{"compound": "(110) Sr16Rh8Ta7NbO48 surface", "space_group": "I4/m, tetragonal", "method": "DFT (r2SCAN)", "γ_surf [J/m^2]": 1.41}
{"compound": "(100) Bi2TeS5 surface", "space_group": "Pmmn, orthorhombic", "method": "r2SCAN+rVV10", "γ_surf [J/m^2]": 0.33}
{"compound": "(121) Hg2SnSiAs4 surface", "space_group": "I-4, tetragonal", "method": "r2SCAN+rVV10", "γ_surf [J/m^2]": 0.66}
{"compound": "(101) Pb2B2O5 surface", "space_group": "P1, triclinic", "method": "DFT (r2SCAN)", "γ_surf [J/m^2]": 0.60}